CoNiInSb [Pmma]; LDA (remark: doubtful); formation energy per atom: -0.12 eV/atom
manganic oxide [R-3]; PBEsol; formation energy per atom: -1.70 eV/atom [experiment: Mn2O3 (Sc2O3 type, Ia-3): formation enthalpy -228.7 kcal/mol (298 K)]
Y2MgAl [P4/mmm]; HSE06 (remark: doubtful: it includes the strain energy of another functional's geometry); formation energy per atom: -0.35 eV/atom
Rh2Al2Si [P-3m1]; PBEsol; formation energy per atom: -0.82 eV/atom
CdSb2 [I4122]; TPSS; formation energy per atom: 0.01 eV/atom
MgCd2ZnTe4 [P-42m]; r2SCAN; formation energy per atom: -0.68 eV/atom
Ba9Te2SeC9 [P-62m]; PBEsol; formation energy per atom: -0.45 eV/atom
Mg3Nb2O8 [C2/m]; PBEsol; formation energy per atom: -2.77 eV/atom
Cr2ZnC [R-3m]; r2SCAN; formation energy per atom: 0.10 eV/atom
AlNbF8 [Amm2]; WC (remark: doubtful: it includes the strain energy of another functional's geometry); formation energy per atom: -3.16 eV/atom
W5Rh [P4/mmm]; optB86b-vdW (remark: doubtful: it includes the strain energy of another functional's geometry); formation energy per atom: 0.14 eV/atom
Sn4CdS4Te [I4/m]; HSE06 (remark: doubtful: it includes the strain energy of another functional's geometry); formation energy per atom: -0.34 eV/atom
K4HgP2 [R-3m]; PET-OMAD-S (machine-learned potential); formation energy per atom: -0.38 eV/atom
MnCo2In [Fm-3m]; MACE-MPA-0 (machine-learned potential); formation energy per atom: 0.05 eV/atom
La6Co2Pd [P-31c]; PBEsol; formation energy per atom: -0.16 eV/atom
Hf6CN2 [P-31m]; PBEsol; formation energy per atom: -1.12 eV/atom